DFT results

With r2SCAN ΔSCF on r2SCAN+rVV10 geometries, we obtain for a surface Ir atom (bonded to 9 Ir, and to C of the adsorbate; 0.1 Å above the adsorbate-free surface's top heavy atom; one of 2 alike) beside intact adsorbed CH2 on adsorbate-free Ir(111) (coverage 0.98 per nm²) (remark: at best metastable, as a reacted form is lower) a core-level Ir 4f7/2 binding energy (from the Fermi level, calibrated to one measured line) of 60.52 eV, a core-level Ir 4f7/2 binding-energy shift (relative to the substrate's own line) of -0.29 eV, an initial-state part of the Ir 4f7/2 shift (relative to the substrate's own line) of -0.37 eV and a final-state (screening) part of the Ir 4f7/2 shift (relative to the substrate's own line) of 0.08 eV.
With LAK with a full core hole on r2SCAN geometries, we obtain for an O atom (neighbours Zn at 2.05 Å (which has 4 O), In at 2.05 Å (5 O), Zn at 2.07 Å (4 O), In at 2.28 Å (5 O); 2.5 Å from the defect) at an O vacancy (charge +2; the missing O was bonded to 1 In and 3 Zn; nearest metals Zn at 2.0 Å, Zn at 2.0 Å, Zn at 2.3 Å, In at 2.7 Å and In at 3.3 Å) in a-InZnO (In:Zn = 2:1) (remark: such values missed their lab check; a learned potential made the glass) a shift of the onset of the O K-edge absorption (relative to the same atom without the defect) of -0.47 eV and a shift of the centroid of the O K-edge absorption (relative to the same atom without the defect) of -0.04 eV.
Calculations on the reaction HF(g) → HF(surface, split or whole) on Si0.5Ge0.5(100)-(2×1), with one H on each dimer atom, after adsorbing 3.3 HF per nm² (1.23 nm² cell) with HSE06//r2SCAN+rVV10 (remark: r2SCAN+rVV10 missed its lab check on metals; a rebuilt layer, which a real surface needn't reach; one random arrangement of the alloy) yield a mean reaction energy (from 2.4 per nm² up to this coverage) of -0.75 eV.
With DFT-r2SCAN, we obtain for a Zn atom (bonded to 4 O; 2.58 Å from the defect) at interstitial H (charge +1; as a hydroxyl; nearest metals Zn at 2.4 Å, Zn at 2.4 Å, Zn at 2.6 Å, Zn at 2.6 Å and In at 2.6 Å) in a-InZnO (In:Zn = 1:3) (remark: not checked against measurements; a learned potential made the glass; without the cell's charged background, about 0.2 eV higher per unit of positive charge; with the core hole its sign may differ) an initial-state Zn 1s binding-energy shift (relative to its element's mean in the defect-free film) of 0.17 eV and an initial-state Zn 1s binding-energy shift (relative to the same atom without the defect) of 0.01 eV.